- Y4O3(O2)3 [C2/m]: r2SCAN+rVV10 mass density 4.87 g/cm³, crystal binding energy relative to isolated atoms 6.24 eV atom⁻¹
- Li3Ca2PN4 [P-3m1]: r2SCAN formation energy from the elements -0.97 eV atom⁻¹
- TiZnN<sub>2</sub> [P-4m2, no. 115]: r2SCAN G-modulus 65 GPa, modulus of elasticity 173 GPa
- Al<sub>4</sub>InN<sub>5</sub> [I-4, no. 82]: HSE06 volume 11.2 A^3/atom
- Hg3S2F2 [I213]: r2SCAN magnetization M 0.00 μ_B/atom
- In2GaAlAs4 [I-4]: HSE06 magnetization M 0.00 μ_B/atom
- Nb<sub>2</sub>Ge [Pnma, no. 62]: r2SCAN K<sub>0</sub> 188 GPa
- B2 RhGa [Pm-3m], (110) surface: RPBE energy of carbon adsorption with the revised Perdew–Burke–Ernzerhof (RPBE) functional 3.38 eV, E<sub>ads</sub> of CH<sub>3</sub> (RPBE) 1.04 eV, E<sub>ads</sub>(C) − E<sub>ads</sub>(CH<sub>3</sub>) (RPBE) 2.34 eV